Simulation summary

Within r2SCAN meta-GGA, Pt<sub>5</sub>Ni<sub>6</sub> in P1 is found to have a plasma frequency of 4.19 eV, a rms Fermi velocity of 3.52 ×10⁵ m/s, a resistivity times mean free path of 13.1 ×10⁻¹⁶ Ω m², a lowest plasma frequency of 3.83 eV, a highest plasma frequency of 4.49 eV and a resistivity times mean free path along best axis of 12.3 ×10⁻¹⁶ Ω m².
Within r²SCAN+U, BaSrNi2O6 in P-6m2 is found to have an electrons per atom (filled shells, Ba 5p) of 5.9, a band centre from the valence band top (filled shells, Ba 5p) of -10.22 eV, an electrons per atom (filled shells, Ni 3d) of 8.0, a band centre from the valence band top (filled shells, Ni 3d) of -3.68 eV, an electrons per atom (filled shells, O 2p) of 5.0 and a band centre from the valence band top (filled shells, O 2p) of -2.29 eV.